Simulation summary

Compound, Symmetry, System, Functional, Result
AcSI, R-3m, at 300 K, r2SCAN+rVV10, median speed (heat carriers along the worst direction) 0.70 km/s; median lifetime (heat carriers along the worst direction) 46 ps
SrTb2S4, Pnma, -, r2SCAN, rms displacement along one axis at 0 K (Sr) 0.045 Å; rms displacement along one axis at 0 K (Tb) 0.035 Å; rms displacement along one axis at 0 K (S) 0.052 Å